r2SCAN meta-GGA predicts that the (110) surface of MnAu2Ga in Fm-3m (8.9 Å film) has a surface energy of 0.8 J/m2.
r2SCAN meta-GGA predicts that BeZnS2(010) in Pmc21 (6.3 Å thick) has a surface energy of 0.6 J/m2.